Simulation summary

monoclinic LiNi24O30Zn5 (C2/m) / r²SCAN+U / magnetization M 0.00 μB per atom
tetragonal BiIr3Sc2 (P4/nmm) / r²SCAN / magnetization M 0.00 μB per atom
Y5AgAlBi (Fmmm) / r²SCAN / magnetization M 0.00 μB per atom
trigonal CoNNa2 (P-3m1) / r²SCAN / magnetization M 0.00 μB per atom
orthorhombic AgCdMgSe4Tl (P2221) / r²SCAN / magnetization M 0.00 μB per atom
cubic Mg8STe7 (P-43m) / HSEsol / magnetization M 0.00 μB per atom
trigonal Al5Ir6Zn (P-3m1) / r²SCAN / magnetization M 0.00 μB per atom
MnCoSi2 (P21) / r²SCAN / magnetization M 0.51 μB per atom
hexagonal sodium magnesium hydride (P63/mmc) / r²SCAN+rVV10 / magnetization M 0.00 μB per atom
Li2MgSiTe4 (I-4) / r²SCAN / magnetization M 0.00 μB per atom
tetragonal digallium pentatelluride (I4/m) / r²SCAN+rVV10 / magnetization M 0.00 μB per atom
tetragonal HgLa4N30Y26 (I4/mmm) / r²SCAN / magnetization M 0.00 μB per atom